{"formula": "reaction Ru(acac)2(CO)2* → Ru(acac)(CO)2* + acac* on Ru(10-15)", "case": "acac: acetylacetonate", "xc": "r²SCAN+rVV10//rev-vdW-DF2", "remark": "this method puts whole depositions too far uphill", "reaction energy relative to isolated adsorbed species, without coadsorbate interactions [eV]": -2.84}
{"formula": "dissociation of adsorbed Ni(CH2CHCH2)(CH2CCH2) into adsorbed Ni(CH2CHCH2) and CH2CCH2 on the Si-terminated NiSi2(111) surface", "xc": "rev-vdW-DF2", "remark": "this method puts whole depositions too far uphill", "reaction energy relative to isolated adsorbed species, without coadsorbate interactions [eV]": -0.61}
{"formula": "OH-terminated a-WO3 (4.1 OH/nm²) as a model for tungsten native oxide", "case": "reaction Ru(dmpd)2 → C14H21Ru* + H* (by C-H scission; Ru(dmpd)2 = bis(2,4-dimethylpentadienyl)ruthenium), 1.46 nm² cell", "xc": "optB88-vdW//r²SCAN+rVV10", "remark": "not checked against measurements; one patch of a glass that a learned potential made", "reaction energy with the products still adsorbed and the surface annealed, referenced to the separated reactants [eV]": 0.33}
{"formula": "dissociation of adsorbed OH into adsorbed H and O on Rh(211)", "xc": "optB88-vdW//rev-vdW-DF2", "remark": "not checked against measurements", "reaction energy relative to isolated adsorbed species, without coadsorbate interactions [eV]": 0.13}
{"formula": "reaction AlH2(Cp)* → AlH2* + (Cp)* on Al/Ir-terminated IrAl(110)", "xc": "RPBE//rev-vdW-DF2", "remark": "this method puts whole depositions too far uphill; a bond is so stretched that an adsorbate may be little more than its pieces", "reaction energy relative to isolated adsorbed species, without coadsorbate interactions [eV]": 0.10}
{"formula": "monoclinic ZrO2(-111), hydroxylated (4.5 bridging OH per nm²)", "case": "reaction aniline → NHPh* + H* (by N-H scission), 1.33 nm² cell", "xc": "ωB97M-V//r²SCAN+rVV10", "remark": "not checked against measurements", "ΔE, separated reactants → adsorbed products [eV]": -0.83}
{"formula": "the reaction CH3CH(CH3)NC(CH3)NC(CH2)CH3* → CH3CH(CH2)NC(CH3)NC(CH2)CH3* + H* on Cu(111)", "xc": "rev-vdW-DF2", "remark": "not checked against measurements", "reaction energy relative to isolated adsorbed species, without coadsorbate interactions [eV]": 0.71}
{"formula": "α-cristobalite SiO2(101) with a single-silanol density of 4.9 nm⁻²", "case": "reaction O-SiH2I* + H → O-SiHI* + H2 (hydrogen abstraction by a radical; following O-H* + SiH2I2 → O-SiH2I* + HI; the grafted Si is bonded to one O of the surface), 1.63 nm² cell", "xc": "r²SCAN+rVV10", "remark": "not checked against measurements", "E_rxn (non-interacting reactants to non-interacting products) [eV]": -0.75, "reaction energy from isolated reactants to adsorbed products (before desorption) [eV]": -0.84, "energy of desorption of the volatile reaction product [eV]": 0.09}
{"formula": "reaction Mo((CH3)3CN)2(NH)* → Mo((CH3)3CN)(NH)* + (CH3)3CN* on Mo/N-terminated β-Mo2N(001)", "xc": "optB88-vdW//rev-vdW-DF2", "remark": "this method puts whole depositions too far uphill; the program warned about an electronic state", "reaction energy relative to isolated adsorbed species, without coadsorbate interactions [eV]": -0.03}
{"formula": "amorphous HfO2 with 6.7 OH per nm²", "case": "reaction Ru(chd)(CO)3 → Ru(chd)(CO)2* + CO (Ru(chd)(CO)3 = tricarbonyl(1,3-cyclohexadiene)ruthenium), 1.19 nm² cell", "xc": "HSE06-D3(BJ)//r²SCAN+rVV10", "remark": "not checked against measurements; one patch of a glass that a learned potential made", "ΔE, separated reactants → adsorbed products [eV]": 0.07, "reaction energy to the fully separated products, referenced to the separated reactants [eV]": 0.12, "ΔE_des (gaseous product) [eV]": 0.06}
{"formula": "reaction of Al(CH3CH(CH2)CH3)2* with TaCl5* to form Al(CH3CH(CH2)CH3)2Cl* and TaCl4* on Al-terminated Al3Ta(110)", "xc": "rev-vdW-DF2", "remark": "this method puts whole depositions too far uphill; a pose with a barely broken bond is lower; the program warned about an electronic state", "reaction energy relative to isolated adsorbed species, without coadsorbate interactions [eV]": -1.33}
{"formula": "reaction Mo((CH3)3CN)2(N(CH3)2)* → Mo((CH3)3CN)2* + N(CH3)2* on Mo(111)", "xc": "RPBE//rev-vdW-DF2", "remark": "this method puts whole depositions too far uphill", "reaction energy relative to isolated adsorbed species, without coadsorbate interactions [eV]": -0.65}